DFT results

diamond cubic silicon (Fd-3m, no. 227), substitutional gold impurity neighboring the fluorine interstitial (Au_Si–F_i), charge -1, spin 1/2, about Cs symmetry, nucleus: Si with 3 Si at 2.31 to 2.33 Å and 1 Au at 2.34 Å, 4.03 Å from the atom with the most spin, mean of 2 alike by HSE06 (remark: sensitive to the k-mesh) => atomic spin population (Voronoi partitioning) 0.063 electrons, atomic s spin population ρs (PAW sphere) 0.001 electrons, p-projected spin magnetization within the atom's PAW sphere 0.018 electrons, Nd↑ − Nd↓ in the atom's PAW sphere 0.004 electrons